1. monoclinic strontium europium zirconium oxide Sr3EuZr4O12 (Pm, No. 6): r²SCAN+U mean field temperature 1.7 K, Curie Weiss temperature 1.7 K
2. rhombohedral barium palladium gold boride Ba2Pd6AuB (R-3m, No. 166): r2SCAN field gradient Vzz (Au) -37.1 ×10²¹ V/m², field gradient's asymmetry (Au) 0.00, quadrupole coupling size (Au) 490 MHz, highest NQR line (Au) 245 MHz
3. tetragonal Sc4TiAu5 intermetallic (P4/mmm, No. 123): r²SCAN + spin-orbit coupling magnetic anisotropy constant 1.32 MJ/m³, magnetic anisotropy energy 1.6 meV per magnetic atom
4. monoclinic CdAg4Ge2S7 (Cc, No. 9): r²SCAN + spin-orbit coupling (remark: The undoped crystal's own electrons and holes change the coefficient by 10 μV/K or more up to 10¹⁸ per cm³ at 900 K, and the second set's often at heavier doping and lower temperature too. Those values hang on the gap, and on giving electrons and holes the same relaxation time. r2SCAN usually makes a gap too narrow. HSE06 gives these bands a gap of 1.85 eV) undoped carriers of each sign (600 K) 8.1e+14 per cm³
5. tetragonal La12Ru3In2 intermetallic (I4/mmm, No. 139): r2SCAN electrons outside the atoms per formula unit 0.27
6. MoFe3 (P4/mmm): r²SCAN + spin-orbit coupling orbital moments (spins along c, Mo) 0.003 μB, orbital moments (spins along a, Mo) 0.009 μB
7. tetragonal YPt2Zn4 intermetallic (P42/mnm, No. 136): r2SCAN field gradient Vzz (Pt) 30.1 ×10²¹ V/m², field gradient's asymmetry (Pt) 0.02
8. Sb(0001) on polar orthorhombic hafnia-structured HfO2(110): r²SCAN+rVV10 (remark: this method failed a lab check: a work of adhesion's change between two substrates) work of separation 0.57 J/m², work of adhesion (at most twice the metal's surface energy) 0.42 J/m², contact angle 0 degrees
9. monoclinic lithium samarium iridium oxide LiSm2IrO6 (P21/c, No. 14), recoil-free γ-ray resonance absorption by iridium-193: r2SCAN quadrupole splitting (Ir) 3.82 mm/s, field gradient Vzz (Ir) 24.5 ×10²¹ V/m², field gradient's asymmetry (Ir) 0.24
10. Zn(0001) on N-terminated Ta2N(−12−11): r²SCAN+rVV10 work of adhesion (at most twice the metal's surface energy) 1.41 J/m²
11. triclinic barium titanium nitride Ba4TiN4 (P-1, No. 2), lanthanum-on-barium substitution, 2i, frac. coords. 0.21 0.01 0.06, atomic μ fixed by the host's decomposition phases: r²SCAN with HSE06 band edges (remark: further charges may be stable) formation energy with Fermi level at valence band top (charge +1) -0.85 eV, formation energy with Fermi level at valence band top (charge 0) 0.81 eV
12. tetragonal hafnium nickel gallium antimonide Hf2Ni2GaSb (I-42d, No. 122): GW (G0W0@r²SCAN) calculated band gap 0.68 eV
13. Ca2PdPt3 (R-3m): r2SCAN field gradient Vzz (Pt) -26.0 ×10²¹ V/m², field gradient's asymmetry (Pt) 0.04
14. orthorhombic iridium palladium silicide IrPdSi2 (Pmc21, No. 26): r2SCAN field gradient Vzz (Ir) 13.7 ×10²¹ V/m², field gradient's asymmetry (Ir) 0.14, quadrupole coupling size (Ir) 271 MHz, highest NQR line (Ir) 136 MHz
15. rhombohedral copper chromium fluoride CuCrF6 (R-3, No. 148), for T = 600 K: r²SCAN+U frequency below which heat is carried in 100 nm grains (50%) 100 cm-1, frequency below which heat is carried in 100 nm grains (90%) 248 cm-1
16. tetragonal cesium osmium chloride Cs3OsCl7 (P4/mbm, No. 127), recoil-free γ-ray resonance absorption by osmium-189: r²SCAN+rVV10 quadrupole coupling (Os) 29.23 mm/s, field gradient Vzz (Os) 41.0 ×10²¹ V/m², field gradient's asymmetry (Os) 0.04
17. film of NiSb(0001) (P63/mmc) on Ti2N(110) (P42/mnm): r²SCAN+rVV10 (remark: the work of separation and contact potential missed their lab checks) work of separation 3.81 J/m², contact potential 1.03 eV
18. orthorhombic CaPtAg intermetallic (Imma, No. 74): r2SCAN field gradient Vzz (Pt) -28.7 ×10²¹ V/m², field gradient's asymmetry (Pt) 0.29
19. Ti6Fe5Ir (Immm): r2SCAN field gradient Vzz (Ir) 2.05 ×10²¹ V/m², field gradient's asymmetry (Ir) 0.60, quadrupole coupling size (Ir) 40.4 MHz, highest NQR line (Ir) 21.4 MHz
20. hexagonal ZrAu2 intermetallic (P6/mmm, No. 191), recoil-free γ-ray resonance absorption by gold-197: r2SCAN quadrupole splitting (Au) 2.63 mm/s, field gradient Vzz (Au) 24.8 ×10²¹ V/m², field gradient's asymmetry (Au) 0.00
21. Sr3ZnPtO6 (R-3c): r2SCAN mean linear thermal expansion (1000 K) 15.2 ppm/K
22. monoclinic Nb2P4O15 (P21, No. 4), molybdenum-on-niobium substitution, under growth conditions most conducive to the defect, on the 2a site at (0.22, 0.98, 0.9): r²SCAN with HSE06 band edges (remark: Its formation energy is below zero at every Fermi level, so either the crystal takes up this defect in bulk, or a competing phase that would limit it isn't listed) formation energy with Fermi level in mid gap -0.26 eV
23. rhombohedral sodium osmium hydride Na4OsH6 (R-3c, No. 167), for T = 300 K: r2SCAN lattice thermal conductivity 2.8 W/(m K), lattice thermal diffusivity 1.4 mm²/s, heat capacity weighted anharmonic linewidth percent of frequency 3.4
24. monoclinic VNi3Ir intermetallic (Cm, No. 8), recoil-free γ-ray resonance absorption by iridium-193: r2SCAN quadrupole splitting (Ir) -1.60 mm/s, field gradient Vzz (Ir) -10.4 ×10²¹ V/m², field gradient's asymmetry (Ir) 0.11